Simulation summary

We ran r²SCAN+rVV10 on a freestanding (101)-oriented ZrO2 thin film 4 cation layers thick, cut from the ferroelectric orthorhombic Pca2_1 phase (polar axis c, with 1 × (OH⁻ added on the positive face and H⁺ added on the negative face) per 37 Å² cell) (remark: not checked against measurements; sensitive to the arrangement of H; the k-mesh can miss a band edge) and found that its ionisation potential at the positive polar surface is 6.14 eV, its ionization potential of the negatively polarized surface is 6.33 eV, its Eea (positively polarised face) is 2.01 eV, its electron affinity of the negative polar surface is 2.21 eV and its calculated band gap (counting any surface states) is 4.13 eV.

When a T-phase (P42/nmc) HfO2 (100) film with 8 layers of metal ions and vacuum on both sides (indexed on a 3.6 × 3.6 × 5.2 Å cell, at +1.5% biaxial strain, bare) is calculated with one-shot HSE06 on r²SCAN+rVV10 orbitals and geometries (remark: not checked against measurements; the film left that phase as it relaxed, and what it became depends on the search; the k-mesh can miss a band edge), the energy from the valence band maximum to the vacuum level (average of both surfaces) is 6.81 eV, the χ (mean of both faces) is 1.33 eV and the calculated band gap (counting any surface states) is 5.49 eV.

We ran one-shot HSE06 on r²SCAN+rVV10 orbitals and geometries on a free-standing (111) slab of monoclinic (P21/c) Hf0.5Zr0.5O2 with 5 cation layers (Hf and Zr in alternate planes, at -1.5% biaxial strain, bare) (remark: not checked against measurements; the k-mesh can miss a band edge) and found that its ionisation energy I measured to the upper of the slab's two vacuum levels is 8.01 eV, its ionization energy of the surface with the lower vacuum level is 7.98 eV, its EA (higher-vacuum-level surface) is 2.49 eV, its electron affinity (EA) on the lower-vacuum-level side is 2.46 eV and its calculated band gap (counting any surface states) is 5.52 eV.

When a freestanding anatase-phase (I41/amd) TiO2 nanosheet with (001) faces and 6 cation layers (bare) is calculated with one-shot HSE06 on r²SCAN+rVV10 orbitals and geometries (remark: not checked against measurements; the k-mesh can miss a band edge), the energy from the valence band maximum to the vacuum level (average of both surfaces) is 7.50 eV.